First-principles data

LaBiOTe2 in P4/nmm | optB86b-vdW | density: 7.07 g/cm³ | energy above competing phases: 75 meV/atom
Cs₈PbMg₃(SeO₄)₈·24H₂O in P1̄ | DFT-r2SCAN | density: 3.08 g/cm³ | energy above competing phases: 4 meV/atom | cohesive energy: 3.71 eV/atom
OsSi₂ in Cmce | r2SCAN+rVV10 | density: 9.71 g/cm³ | energy above competing phases: -105 meV/atom | cohesive energy: 6.55 eV/atom [experimental value: density 9.66 g/cm³ (orthorhombic)]
stannite Ag2CdGeSe4 in I-42m | DFT-r2SCAN | density: 5.62 g/cm³ | energy above competing phases: 10 meV/atom | cohesive energy: 2.97 eV/atom
Sc2Mo in P4/nmm | DFT-r2SCAN | density: 4.82 g/cm³ | energy above competing phases: 45 meV/atom | cohesive energy: 4.52 eV/atom | states at Fermi level: 0.76 per eV per atom
NiB₁₂S₁₁O₅₄ in P1 | r2SCAN+rVV10 | density: 2.85 g/cm³ | energy above competing phases: 68 meV/atom | cohesive energy: 5.13 eV/atom
InBi₃Te₆ in R3m | rev-vdW-DF2 | density: 7.39 g/cm³ | energy above competing phases: 7 meV/atom
Ge₂SiS₆ in Ibam | DFT-r2SCAN | density: 2.80 g/cm³ | energy above competing phases: 52 meV/atom | cohesive energy: 3.82 eV/atom
FePb₃₁Se₃₂ in Fmm2 | r2SCAN+rVV10 | density: 8.13 g/cm³ | energy above competing phases: 16 meV/atom | cohesive energy: 3.58 eV/atom | states at Fermi level: 0.00 per eV per atom
KSi₂N₃ in Cmc2₁ | DFT-r2SCAN | density: 3.40 g/cm³ | energy above competing phases: 21 meV/atom | cohesive energy: 5.20 eV/atom
CrAs in Pnma, no spin | r2SCAN+rVV10 | density: 7.66 g/cm³ | cohesive energy: 3.46 eV/atom | states at Fermi level: 0.752 per eV per atom [experimental value: CrAs (B31 (MnP type), Pnma): density 6.81 g/cm³]
Ca2NdTaO6 in Pc | DFT-r2SCAN | density: 6.21 g/cm³ | energy above competing phases: -9 meV/atom
Al₇Ti₃ in C2/m | DFT-r2SCAN | density: 3.52 g/cm³ | energy above competing phases: 13 meV/atom | cohesive energy: 4.37 eV/atom | states at Fermi level: 0.47 per eV per atom
Be₂ZnS₃ in Cmc2₁ | DFT-r2SCAN | density: 3.10 g/cm³ | energy above competing phases: 13 meV/atom | cohesive energy: 4.11 eV/atom
Nb5In in P4/mmm | DFT-r2SCAN | density: 8.63 g/cm³ | energy above competing phases: 15 meV/atom | cohesive energy: 5.80 eV/atom | states at Fermi level: 0.74 per eV per atom
InCo₂Lu₆ in Immm | DFT-r2SCAN | density: 10.21 g/cm³ | energy above competing phases: 8 meV/atom | cohesive energy: 4.46 eV/atom | states at Fermi level: 0.63 per eV per atom
LaBr₂F in Pnma | DFT-r2SCAN | density: 4.52 g/cm³ | energy above competing phases: 72 meV/atom | cohesive energy: 4.84 eV/atom
PdBa₂Ge₃ in Fmmm | DFT-PBEsol | density: 6.31 g/cm³ | energy above competing phases: -6 meV/atom | states at Fermi level: 0.56 per eV per atom
Ge₂AsTe₃ in Immm | r2SCAN+rVV10 | density: 6.52 g/cm³ | energy above competing phases: 109 meV/atom | cohesive energy: 3.06 eV/atom | states at Fermi level: 0.46 per eV per atom
Pt₂Nd₃ in R3̄ | r2SCAN+rVV10 | density: 10.49 g/cm³ | energy above competing phases: 12 meV/atom | states at Fermi level: 0.90 per eV per atom
InRh₂Te in P2₁/c | DFT-r2SCAN | density: 9.85 g/cm³ | energy above competing phases: 43 meV/atom | cohesive energy: 4.30 eV/atom | states at Fermi level: 0.30 per eV per atom
CsTbZnSe3 in Cmcm | r2SCAN+rVV10 | density: 5.52 g/cm³ | energy above competing phases: -25 meV/atom [experimental value: density 5.493 g/cm³ (orthorhombic, 153 K, X-ray density from lattice parameters)]
PdNi₂Sb₆ in P3̄1m | r2SCAN+rVV10 | density: 8.04 g/cm³ | energy above competing phases: 23 meV/atom | cohesive energy: 3.66 eV/atom | states at Fermi level: 0.34 per eV per atom
W₃Ta₂HfN₃ in Pmmn | DFT-r2SCAN | density: 16.52 g/cm³ | energy above competing phases: 64 meV/atom | cohesive energy: 7.69 eV/atom | states at Fermi level: 0.25 per eV per atom